{"formula": "(0001) surface of β-Si3N4 with NH2 and NH coverages of 6.0 and 6.0 nm⁻²", "case": "N atom (in H7HfIN3Si; bonded to H, Si and Hf) of the adsorbed product of the step Hf-N-H* + SiH2I2 → Hf-N-SiH2I* + HI (earlier: HfCl4 binds at N-H and loses Cl as HCl, then NH3 replaces the grafted group's Cl with NH2, releasing HCl (three times)), coverage 0.67 per nm²", "xc": "HSE06 ΔSCF on r2SCAN+rVV10 geometries", "remark": "not checked against measurements; the product may have lower forms", "N 1s binding energy shift relative to N bonded to 3 H in gas-phase NH3 [eV]": -4.61}
{"formula": "hydroxylated α-cristobalite SiO2(101) (single silanols, 4.9 OH/nm²)", "case": "N atom (in C7H11HfN; bonded to 2 C and Hf; accepting an H bond from O) of the adsorbed product of the step O-Hf(C5H5)(NMe2)2* + H → O-Hf(C5H5)(NMe2)* + HNMe2 (earlier: HfCp(NMe2)3 binds at O-H and loses NMe2 as HNMe2), coverage 0.61 per nm²", "xc": "HSE06 ΔSCF on r2SCAN+rVV10 geometries", "remark": "not checked against measurements; the product may have lower forms", "N 1s core-level shift relative to N bonded to 2 C and one Hf in gas-phase CpHf(NMe2)3 [eV]": 0.00}
{"formula": "hydroxylated monoclinic HfO2(-111) surface (2.3 terminal OH/nm², 2.3 bridging OH/nm²)", "case": "N atom (in C6H18HfN3; bonded to 2 C and Hf, and to Hf of the surface; one of 2 alike) of reacted Hf(NMe2)4 (split into C6H18HfN3 (on Hf and O) and C2H7N (with H from the slab, with no bond to the surface)), coverage 0.76 per nm²", "xc": "PBEsol ΔSCF on r2SCAN+rVV10 geometries", "remark": "not checked against measurements; other products may be lower", "N 1s CLS vs. the N site with one Hf and 2 C as bonded neighbours in gas-phase TDMAHf [eV]": 0.07}
{"formula": "Si(111):H with a single H on every topmost Si atom", "case": "N atom (in C9H24HfN3; bonded to 2 C and Hf; one of 3 alike) of the adsorbed product of the step Si-H* + Hf(NEtMe)4 → Si-Hf(NEtMe)3* + HNEtMe, coverage 0.87 per nm²", "xc": "PBEsol ΔSCF on r2SCAN+rVV10 geometries", "remark": "not checked against measurements; the product may have lower forms", "N 1s BE shift with respect to N attached to 2 C and one Hf in gas-phase tetrakis(ethylmethylamino)hafnium [eV]": 0.19}
{"formula": "AlN(10-10), with one NH2 on each top Al and one H on each top N", "case": "N atom (in AlClH2N; bonded to 2 H and Al; accepting 2 H bonds from N, donating an H bond to N) of the adsorbed product of the step N-AlMeCl* + NH3 → N-AlCl(NH2)* + CH4 (earlier: AlMe2Cl monomer binds at N-H and loses Me as CH4), coverage 1.08 per nm²", "xc": "HSE06 ΔSCF on r2SCAN+rVV10 geometries", "remark": "not checked against measurements; the product may have lower forms", "N 1s binding energy shift relative to N bonded to 3 H in gas-phase NH3 [eV]": -3.65}
{"formula": "Ru(0001) surface with a 1/4 ML p(2×2) oxygen adlayer in hcp hollow sites", "case": "N atom (bonded to 3 C and Al) of intact adsorbed AlH3(NMe3), coverage 0.99 per nm²", "xc": "PBEsol ΔSCF on r2SCAN+rVV10 geometries", "remark": "not checked against measurements; at best metastable, as a reacted form is lower; the hole is probably overscreened in this small cell", "core-level N 1s binding-energy shift (relative to N bonded to 3 C and Al in gaseous AlH3(NMe3), after adding the adsorbate-free surface's work function) [eV]": -1.11}
{"formula": "InGaZnO4 (amorphous, bare surface)", "case": "N atom (in C8H24N4Ta; bonded to 2 C and Ta; N-C 1.45 Å, N-Ta 2.05 Å) of the adsorbed product of the step Ta(NMe2)5 → Ta(NMe2)4* + NMe2*, coverage 0.86 per nm²", "xc": "PBEsol ΔSCF on r2SCAN+rVV10 geometries", "remark": "not checked against measurements; one small patch, and a learned potential made the glass; the product may have lower forms", "core-level N 1s binding-energy shift (relative to N bonded to 2 C and Ta in gaseous Ta(NMe2)5, the mean over its unlike such atoms) [eV]": 0.69}